Q: What does DFT (PBE) give for Pt$_{2}$Si$_{3}$ (P6$_{3}$/mmc, No. 194) (uniaxial strain ∥ [1$\bar{1}$00]: +1%)?
A: The density of states within about 0.2 eV of the Fermi level is 0.307 states/eV per atom, the energy relative to the unstrained cell is 0.322 meV/atom and the uniaxial stress, positive in tension is 0.728 GPa.

Q: What does PW91 give for Gd2AuSn4 (P-4m2) (on the lattice of Gd2AuBi4) (remark: doubtful)?
A: The density of states within about 0.2 eV of the Fermi level is 0.458 states/eV per atom and the spin polarisation near the Fermi level is -2.97 %.

Q: What does DFT (PBEsol) give for a sheet of HfSnSe2Te2 (-0.5% biaxial strain in its plane)?
A: The density of states within about 0.2 eV of the Fermi level is 0.248 states/eV per atom, the energy relative to the unstrained cell is 0.521 meV/atom and the mean in-plane stress, positive in tension is -0.350 N/m.

Task: estimate the PBE+SOC result for MoWNbSi$_{6}$ (Fmm2, No. 42).
Answer: density of states within about 0.2 eV of the Fermi level 0.291 states/eV per atom

Q: What does DFT (PBE) give for AgAu$_{2}$ (P6$_{3}$/mmc, No. 194)?
A: The density of states within about 0.2 eV of the Fermi level is 0.261 states/eV per atom.

Q: What does DFT (PBE) give for TiCo (Pm$\bar{3}$m, No. 221) (same cell size and shape as CoFe)?
A: The density of states within about 0.2 eV of the Fermi level is 1.139 states/eV per atom and the largest spin moment on one atom is 0.431 μB.

Task: estimate the r2SCAN meta-GGA result for Au$_{2}$ThGe$_{2}$ (P4/nmm, No. 129) (same cell size and shape as ThPt$_{2}$Ge$_{2}$) (remark: doubtful).
Answer: density of states within about 0.2 eV of the Fermi level 0.275 states/eV per atom

Q: What does DFT-LDA give for T′-PdLa$_{2}$O$_{4}$ (I4/mmm, No. 139)?
A: The density of states within about 0.2 eV of the Fermi level is 0.276 states/eV per atom.

Task: estimate the PBE+D3 result for ordered Ba$_{0.5}$Sr$_{0.5}$Cd$_{2}$Si$_{2}$ (Cm, No. 8) ((001) biaxial strain, ε = +1%) (remark: doubtful).
Answer: density of states within about 0.2 eV of the Fermi level 0.300 states/eV per atom

Task: estimate the rSCAN result for simple cubic elemental antimony (pressure: 6 GPa).
Answer: density of states within about 0.2 eV of the Fermi level 0.431 states/eV per atom and mean Fermi velocity 16.61 10⁵ m/s

Task: estimate the PW91 result for ordered TaSi$_{0.5}$Ge$_{0.5}$ (Pmmm, No. 47) (same cell size and shape as Hf$_{2}$SiGe).
Answer: density of states within about 0.2 eV of the Fermi level 0.577 states/eV per atom

Q: What does DFT (PBE) give for Ge8SiC (Imm2) (+3.38% shear strain between [100] and [010]) (remark: doubtful)?
A: The density of states within about 0.2 eV of the Fermi level is 0.108 states/eV per atom.